DFT results

Formula	Symmetry	Case	Theory	Remark	Surface energy γ [J/m^2]
(01-2) CoNi₇Si₈ surface	P-1, No. 2	nonmagnetic calculation	r²SCAN	-	2.0
SrCd2Sb2	P-3m1	(10-11) surface	r2SCAN+rVV10	-	0.5
(010) Tl₂SnTe₃ surface	Pnma, No. 62	-	r2SCAN+rVV10	-	0.3
Cu2GaTe3	Imm2	(010) surface	r²SCAN	-	0.4
(10-10) HfMoNi₆ surface	P-6m2, No. 187	nonmagnetic calculation	r²SCAN	-	2.4
(213) AgCuZnSnTe₄ surface	I-4, No. 82	-	r2SCAN+rVV10	may be polar	0.5
(210) TiV₂O₄ surface	Fd-3m, No. 227	-	r2SCAN+U+rVV10	-	1.9
NbW7Se16	P-6m2	(0001) surface	r2SCAN+rVV10	-	0.2
(-411) ordered Mg₀.₁₂₅Cd₀.₈₇₅AlSbTe surface	P1, No. 1	-	r²SCAN	-	0.4
CrB-type VB	Cmcm	(131) surface	r²SCAN	-	3.9
(001) Fe₁₅GaGe₄ surface	P4/mmm, No. 123	-	r²SCAN	-	2.1
(130) Sr₂Cu₃Ge₅ surface	Ibam, No. 72	-	r²SCAN	-	0.8